Simulation summary

[MACE-MPA-0 (machine-learned potential)] NaI (Fm-3m), neutral I interstitial, 32-atom cell, Na-rich: defect formation energy = 4.35 eV
[MACE-MPA-0 (machine-learned potential)] In₂GeSiO₇ (Cm), neutral oxygen vacancy (V_O) (site 3 of 5), 33-atom cell, from the pure elements: defect formation energy = 4.15 eV
[PBE+D3(BJ)] Nb₃SnS₈ (Imm2), neutral niobium vacancy (V_Nb) (site 2 of 2), 24-atom cell, from the pure elements: defect formation energy = 3.45 eV
[MACE-MPA-0 (machine-learned potential)] Zn₂SiO₄ (I4̄2d), neutral silicon vacancy (V_Si), 28-atom cell, from the pure elements: defect formation energy = 14.24 eV
[DFT (r2SCAN)] Ti2IrPdSi4 (Pm), neutral Ti-on-Ir antisite, 32-atom cell, from the pure elements (remark: doubtful: it includes the strain energy of another functional's geometry): defect formation energy = 0.01 eV
[DFT (r2SCAN)] Ta2F (Fmmm), neutral Ta vacancy, 36-atom cell, Ta-rich: defect formation energy = 1.34 eV
[r2SCAN+rVV10] WMoSe₃Te (P3m1), neutral selenium on the molybdenum site (Se_Mo), 24-atom cell, from the pure elements (remark: doubtful: it includes the strain energy of another functional's geometry): defect formation energy = 5.07 eV
[MS2] ordered Si₀.₃₇₅Ge₀.₆₂₅ (P4̄3m), neutral silicon interstitial (Siᵢ), 32-atom cell, Si-rich (remark: doubtful: it includes the strain energy of another functional's geometry): defect formation energy = 4.68 eV
[DFT (PBE)] YLuTa₂O₈ (C2), neutral oxygen interstitial (Oᵢ), 24-atom cell, from the pure elements: defect formation energy = 1.53 eV
[PET-OMat-S+D3(BJ) (machine-learned potential)] Ba₃ZrSn₂O₉ (P3̄m1), neutral barium vacancy (V_Ba) (site 2 of 2), 45-atom cell, from the pure elements: defect formation energy = 8.95 eV
[PBE+D4] MgLuIn₃Ga₃ (P4̄m2), neutral magnesium vacancy (V_Mg), 32-atom cell, from the pure elements (remark: doubtful: it includes the strain energy of another functional's geometry): defect formation energy = 0.26 eV
[DFT (r2SCAN)] In₂GaAlN₄ (Pm), neutral nitrogen vacancy (V_N) (site 3 of 4), 32-atom cell, from the pure elements: defect formation energy = 3.02 eV